Within MACE-MPA-0 (machine-learned potential), ordered YTa0.5Nb0.5O4 [#5] (-2.25% (100) biaxial strain) is found to have an energy relative to the unstrained cell of 11.16 meV/atom and a mean in-plane stress, positive in tension of -6.566 GPa. Within PET-OMAD-S (machine-learned potential), TiHf2C3 [#164] (+1.5% (0001) biaxial strain) is found to have an energy relative to the unstrained cell of 7.563 meV/atom and a mean in-plane stress, positive in tension of 6.965 GPa. ordered Ga0.2Al0.8As [#160] (uniaxial [0001] strain of +2.4%) was studied in DFT (PBEsol), where its energy relative to the unstrained cell equals 5.035 meV/atom and its uniaxial stress, positive in tension equals 2.971 GPa. Ge3Si3N8 [C2] (+1.2% uniaxial strain along [001]) was studied in DFT (LDA), where its energy relative to the unstrained cell equals 0.949 meV/atom and its uniaxial stress, positive in tension equals 2.464 GPa. Ti3Ag [Pm-3m] (+2% biaxial strain in the (001) plane, other dimensions held) was studied in PET-OMat-S (machine-learned potential), where its energy relative to the unstrained cell equals 7.410 meV/atom and its mean in-plane stress, positive in tension equals 3.543 GPa. Within MACE-MPA-0 (machine-learned potential), 4H-carborundum (+1% (11-20) biaxial strain) is found to have an energy relative to the unstrained cell of 3.373 meV/atom and a mean in-plane stress, positive in tension of 5.049 GPa. AlRu5Ta2Ti2 [#38] (uniaxial [001] strain of +2%) was studied in DFT (r2SCAN), where its energy relative to the unstrained cell equals 5.264 meV/atom and its uniaxial stress, positive in tension equals 5.894 GPa. AgCaAs [#189] (-0.8% (0001) biaxial strain) was studied in DFT (PBE), where its energy relative to the unstrained cell equals 1.056 meV/atom and its mean in-plane stress, positive in tension equals -0.942 GPa. Within PET-MAD-S 1.6 (machine-learned potential), Co3Ru3WTa [#99] (+0.75% (001) biaxial strain) is found to have an energy relative to the unstrained cell of 1.678 meV/atom and a mean in-plane stress, positive in tension of 2.697 GPa. Within MEAM (force field), Ni4Fe3Mn [#139] (+1.5% [001] uniaxial strain, lateral dimensions fixed) is found to have an energy relative to the unstrained cell of 2.131 meV/atom and a uniaxial stress, positive in tension of 3.886 GPa. elemental selenium [#152] (-2% (0001) biaxial strain) was studied in PBE+D3(BJ), where its energy relative to the unstrained cell equals 2.224 meV/atom and its mean in-plane stress, positive in tension equals -0.708 GPa. Within MACE-MPA-0 (machine-learned potential), ordered Ge0.25Si0.75 [#160] (-1.2% (0001) biaxial strain) is found to have an energy relative to the unstrained cell of 3.573 meV/atom and a mean in-plane stress, positive in tension of -2.306 GPa. BaCaTi2O6 [Pmm2] (+1.5% uniaxial strain along [010]) was studied in MACE-MPA-0 (machine-learned potential), where its energy relative to the unstrained cell equals 0.808 meV/atom and its uniaxial stress, positive in tension equals 1.537 GPa. GaInNAs [#25] (-3% biaxial (100) strain at constant perpendicular cell length) was studied in DFT (PBEsol) (remark: doubtful), where its energy relative to the unstrained cell equals 24.59 meV/atom. InGaO3 [R32] (+1.5% shear strain between [0001] and [1-100]) was studied in DFT (PBE), where its energy relative to the unstrained cell equals 0.438 meV/atom and its shear stress equals 0.897 GPa. Within DFT (PBE), ordered Cd0.25Zn0.75S0.5Te0.5 [#115] (+0.8% (001) biaxial strain) is found to have an energy relative to the unstrained cell of 0.432 meV/atom and a mean in-plane stress, positive in tension of 0.470 GPa. Within MACE-MPA-0+D3(BJ) (machine-learned potential), AlB7N8 [#35] (uniaxial [100] strain of -0.5%) (remark: doubtful: it relaxed to a cell whose proportions differ from the given one's by over 8%) is found to have an energy relative to the unstrained cell of 0.399 meV/atom and a uniaxial stress, positive in tension of -2.484 GPa. Within PET-OMat-S (machine-learned potential), Ni3Co2Fe5 [#10] (+2% [010] uniaxial strain, lateral dimensions fixed) is found to have an energy relative to the unstrained cell of 3.420 meV/atom and a uniaxial stress, positive in tension of 4.618 GPa. ordered Hf0.25Zr0.5Ti0.25O2 [#21] (+3.6% (001) biaxial strain) was studied in DFT (PBEsol), where its energy relative to the unstrained cell equals 18.86 meV/atom and its mean in-plane stress, positive in tension equals 6.428 GPa. Within DFT (r2SCAN), Ga3AsSb2 [#44] ([010]–[001] shear strain: +1.8%) is found to have an energy relative to the unstrained cell of 1.286 meV/atom and a shear stress of 0.849 GPa. W3Ta [#223] (-1% (110) biaxial strain) was studied in PET-OMAD-S (machine-learned potential), where its energy relative to the unstrained cell equals 4.283 meV/atom and its mean in-plane stress, positive in tension equals -4.279 GPa. ordered Ga0.75Al0.25As [#38] ([100]–[010] shear strain: +6.75%) was studied in DFT (PBEsol), where its energy relative to the unstrained cell equals 9.330 meV/atom and its shear stress equals 1.931 GPa. Within GFN1-xTB (tight binding), Ga4P3As [Cm] (-1.5% uniaxial strain along [010]) is found to have an energy relative to the unstrained cell of 1.604 meV/atom and a uniaxial stress, positive in tension of -1.521 GPa. Within PET-OMat-S (machine-learned potential), Ce2GaSb4As [I4mm] (-3.6% biaxial strain in the (001) plane) is found to have an energy relative to the unstrained cell of 24.49 meV/atom and a mean in-plane stress, positive in tension of -4.345 GPa. Within GFN1-xTB (tight binding), ordered In0.4Ga0.4Al0.2P [#8] (-2% (010) biaxial strain) is found to have an energy relative to the unstrained cell of 8.027 meV/atom and a mean in-plane stress, positive in tension of -2.769 GPa. Within PET-OMat-S (machine-learned potential), ilmenite FeTiO3 [#148] (+3% biaxial (0001) strain at constant perpendicular cell length) is found to have an energy relative to the unstrained cell of 24.28 meV/atom and a mean in-plane stress, positive in tension of 11.15 GPa. quartz-type germanium(IV) oxide (-2% (10-10) biaxial strain) was studied in PET-OMat-S (machine-learned potential), where its energy relative to the unstrained cell equals 2.984 meV/atom and its mean in-plane stress, positive in tension equals -1.673 GPa. Within MACE-MPA-0 (machine-learned potential), Ti2PtPdSi4 [Pm] (-3.6% biaxial strain in the (100) plane, other dimensions held) (remark: doubtful: it relaxed to a cell whose proportions differ from the given one's by over 8%) is found to have an energy relative to the unstrained cell of 27.77 meV/atom and a mean in-plane stress, positive in tension of -8.432 GPa. Within DFT (PBE), ordered In0.5Ga0.5As0.5Sb0.5 [#160] (+1% (0001) biaxial strain) is found to have an energy relative to the unstrained cell of 1.823 meV/atom and a mean in-plane stress, positive in tension of 1.012 GPa. InTlClBr [#99] (uniaxial [001] strain of +1%) was studied in PET-OMat-S (machine-learned potential), where its energy relative to the unstrained cell equals 0.131 meV/atom and its uniaxial stress, positive in tension equals 0.138 GPa. Ruddlesden–Popper Nb2SrLi2O7 [#139] (+1.5% (001) biaxial strain) was studied in MACE-MPA-0 (machine-learned potential), where its energy relative to the unstrained cell equals 4.738 meV/atom and its mean in-plane stress, positive in tension equals 4.010 GPa. Within r2SCAN+D3(BJ), 2H delafossite copper(I) gallium oxide (+3% biaxial (0001) strain at constant perpendicular cell length) is found to have an energy relative to the unstrained cell of 20.38 meV/atom and a mean in-plane stress, positive in tension of 9.445 GPa.